Simulation summary

## Na3Ac2PuSe6 (space group C2/m)
HSE06 results
computed lowest direct bandgap: 2.88 eV

## Rb2LiPO4 (space group Cmc21)
r2SCAN results
stiffness coefficient c11: 100 GPa
stiffness coefficient c12: 22.0 GPa
stiffness coefficient c13: 14.3 GPa
stiffness coefficient c22: 59.2 GPa
stiffness coefficient c23: 26.9 GPa
stiffness coefficient c33: 73.9 GPa

## BaMg4Si3 (space group P4/mmm)
r2SCAN results
occupation n_5p per Ba atom: 6.0
centroid of the occupied Ba 5p PDOS (EF = 0): -13.66 eV
occupation n_3p per Si atom: 4.2
centroid of the occupied Si 3p PDOS (EF = 0): -2.39 eV

## Rb2KHTe (space group P4/mmm)
r2SCAN+rVV10 shifted to the HSE06 gap results
long-wavelength limit of the optical refractive index n∞: 1.94
electronic contribution to the dielectric constant: 3.75
RI at 589 nm: 2.04
static electronic birefringence: 0.023
birefringence at 589 nm: 0.033
reciprocal dispersive power: 12

## Ba3Fe2SnO9 (space group P-3m1)
HSE06 results
computed energy gap for one spin direction: 2.76 eV

## C15H14O2S (space group P-1)
r2SCAN+rVV10 results
E_form: -0.13 eV atom⁻¹

## SrCaBiSbO6 (space group P222)
r2SCAN shifted to the HSE06 gap results
real part of the refractive index for E ∥ a at 589 nm: 2.16
b-axis refractive index at 589 nm: 2.16
refractive index at 589 nm for light polarized along c: 2.15

## GdScGe (space group I4/mmm)
r2SCAN results
stiffness coefficient c11: 129 GPa
stiffness coefficient c12: 46.8 GPa
stiffness coefficient c13: 38.5 GPa
stiffness coefficient c33: 171 GPa
stiffness coefficient c44: 45.4 GPa
stiffness coefficient c66: 70.6 GPa

## Tl2BiU3O12 (space group R-3m)
r2SCAN results
cell volume per atom: 20.0 Å3/atom

## YNi2B2 (space group C2/c)
r2SCAN results
real part of the dielectric constant at a wavelength of 633 nm: -0.37
imaginary part of the dielectric function at 633 nm: 15

## ordered Rb0.5Na0.5TlCl4 (space group I-4)
r2SCAN+rVV10 shifted to the HSE06 gap results
long-wavelength limit of the optical refractive index n∞: 1.81
electronic contribution to the dielectric constant: 3.29
RI at 589 nm: 1.87
static electronic birefringence: 0.038
birefringence at 589 nm: 0.043
reciprocal dispersive power: 17

## K2HgSnTe4 (space group I-42m)
r2SCAN+rVV10 results
average QTAIM charge of K: 0.80 e
average QTAIM charge of Hg: 0.18 e
average QTAIM charge of Sn: 0.81 e
average QTAIM charge of Te: -0.65 e

## Y3Pd2Ga9 (space group Immm)
r2SCAN results
real part of the dielectric constant at a wavelength of 633 nm: 0.63
imaginary part of the dielectric function at 633 nm: 34

## ZrSb4O12 (space group I4/mmm)
r2SCAN results
stiffness coefficient c11: 331 GPa
stiffness coefficient c12: 99.8 GPa
stiffness coefficient c13: 47.1 GPa
stiffness coefficient c33: 419 GPa
stiffness coefficient c44: 85.7 GPa
stiffness coefficient c66: 88.1 GPa

## beta-NiZn (space group Pm-3m)
r2SCAN results
average nickel spin moment with its induced spin polarisation included: 0.18 μB

## Nb2BP (space group P63/mmc)
r2SCAN results
reflectance at a wavelength of 450 nm: 46 %
reflectance at a wavelength of 550 nm: 46 %
reflectance at a wavelength of 633 nm: 48 %
reflectance at a wavelength of 650 nm: 49 %